Calculated properties

formula & space group & system & theory & remark & result \\
\hline
amorphous In-Ga-Zn oxide (In:Ga:Zn = 1:1:2) & - & Zn atom (bonded to 4 O; 3.46 Å from the defect) at an O vacancy (charge 0; the missing O was bonded to 1 In, 1 Ga and 2 Zn; nearest metals Ga at 1.7 Å, Zn at 1.7 Å, In at 1.8 Å, Zn at 2.3 Å and In at 3.4 Å) & LAK on r2SCAN geometries & such values missed their lab check; a learned potential made the glass & C_Q(⁶⁷Zn) 30.3 MHz \\
gas-phase dissociative electron attachment e⁻ + HfCl3(OSiMe3) → HfCl2(OSiMe3)⁻ + Cl & - & - & r2SCAN-D4//ωB97X-D3(BJ) & not checked against measurements & 0 K thermochemical limit for the reaction 4.46 eV \\
Mn atom dissolved interstitially in amorphous SiO$_2$ & - & charge state +3, E$_F$ at midgap, averaged over the lowest-energy site of each cell & PBEsol on r2SCAN geometries & not checked against measurements; a learned potential made the glass & solution energy referenced to bulk Mn 7.09 eV; insertion energy relative to an isolated Mn atom 2.54 eV \\
amorphous indium zinc oxide with an atomic In:Zn ratio of 5:1 & - & In atom (bonded to 5 O; to 6 O without the defect; 2.49 Å from the defect) at an O vacancy holding one H (charge +1; as H on metal; the missing O was bonded to 3 In; nearest metals In at 2.1 Å, In at 2.3 Å, In at 2.5 Å, In at 3.1 Å and In at 3.2 Å) & LAK on r2SCAN geometries & such values missed their lab check, which had only other elements; a learned potential made the glass; the sign means little, as η is near 1 & ¹¹⁵In nuclear quadrupole coupling constant (C_Q) -234 MHz \\
solid Ru(C9H12)(C10H8) (C9H12 has SMILES C1=CC2CC=CC(C1)C2, C10H8 has SMILES c1ccc2ccccc2c1) & - & P$\bar{1}$ molecular crystal with 2 formula units in the primitive unit cell & r2SCAN-D4//rev-vdW-DF2 & the same calculation in rev-vdW-DF2 missed its lab check on differences between like compounds; melting and decomposition are ignored; this method overstates metal-organics' vapor pressures, on average over tenfold & base-10 logarithm of the vapor pressure in Pa at 25 °C -2.4; base-10 logarithm of the vapor pressure in Pa at 100 °C 1.3; base-10 logarithm of the vapor pressure in Pa at 150 °C 3.1; base-10 logarithm of the vapor pressure in Pa at 200 °C 4.4; temperature at which the vapour pressure of the solid reaches 1 Torr 395 K \\
clean GaN(0001)-2×2 with Ga adatoms & - & neutral C atom on N's site, 1.05 nm² cell & r2SCAN+rVV10 & the polar slab has an unscreened field & d$_{mean}$ of the C–host bonds, C in the 2nd atomic layer 1.95 angstrom; mean length of the C atom's bonds to the host (in the fourth atomic layer) 1.96 Å; mean distance from carbon in the sixth atomic layer to its bonded host neighbours 1.92 angstrom \\
Au$_5$Sr & P6/mmm, hexagonal & r²SCAN geometry & HSE06 + Boltzmann transport with a constant mean free path & not checked against measurements & transverse ordinary magnetoresistance Δρ/ρ$_0$ (three-axis mean, B × mean free path = 100 T·nm) 3.4 %; transverse ordinary magnetoresistance Δρ/ρ$_0$ (three-axis mean, B × mean free path = 1000 T·nm) 63 %; longitudinal orbital MR (three-axis average, field × mean free path = 100 T nm) 1.7 %; longitudinal orbital MR (three-axis average, field × mean free path = 1000 T nm) 28 % \\
the gas-phase ion-pair formation e⁻ + 1-C4H8 → C2H5⁺ + C2H3⁻ + e⁻ & - & parent molecule: 1-butene & ωB97M-V//ωB97X-D3(BJ) & not checked against measurements & 0 K thermochemical limit for the reaction 11.54 eV \\
the gas-phase ion-pair formation e⁻ + CoF(CO)3 → Co(CO)3⁺ + F⁻ + e⁻ & - & - & PBE0-D3(BJ)//ωB97X-D3(BJ) & not checked against measurements; a ground state's spin is unsure & 0 K thermochemical limit for the reaction 8.11 eV \\
CaTiO$_3$ perovskite & - & (111) film at +2% biaxial strain, space group Pc, pseudocubic axes a ≤ b ≤ c & GGA-PBEsol & the same calculation in PBEsol on the r2SCAN+rVV10 structure missed its lab check & ε$_∞$,aa 6.12; bb component of the electronic dielectric tensor 6.12; ε$_∞$ along c 5.93 \\
a single Cu adatom on bare RuAl(110) & - & - & rev-vdW-DF2 & - & closest Ru separation at the diffusion saddle point (lowest-barrier hop) 2.41 angstrom; elevation above the unadsorbed surface's outermost atom at the activated state of the easiest hop 1.94 angstrom; Bader partial charge at the lowest-barrier hop's transition state -0.25 e; magnitude of the adatom's Hirshfeld spin moment at the transition state of the lowest-barrier hop 0.00 μ_B \\
reaction TaI$_2$(g) + e⁻ → TaI(g) + I⁻(g) & - & - & r2SCAN-D4//ωB97X-D3(BJ) & not checked against measurements; a ground state's spin is unsure & 0 K thermochemical limit for the reaction 0.95 eV \\